First-principles data

r²SCAN run on tetragonal Hf2MnSi2 [P4/mbm] finished: net moment = 0.52 μB per atom
r²SCAN run on rhombohedral RhIrZn2 [R-3m] finished: net moment = 0.00 μB per atom
r²SCANh run on tetragonal KAl3P2S2 [P-4m2] finished: net moment = 0.00 μB per atom
r²SCAN run on Rb2BaMo2O8 [R-3m] finished: net moment = 0.00 μB per atom
r²SCAN+rVV10 run on rhombohedral Pb2Zn3F12 [R-3] finished: net moment = 0.00 μB per atom
r²SCAN run on tetragonal CuCo3Se4 [I-42m] (remark: the magnetic order is undecided) finished: net moment = 0.25 μB per atom
r²SCAN run on cubic Ti2FeNi [Fm-3m] finished: net moment = 0.27 μB per atom
r²SCAN+rVV10 run on tetragonal Ba2AsF [I-42d] finished: net moment = 0.00 μB per atom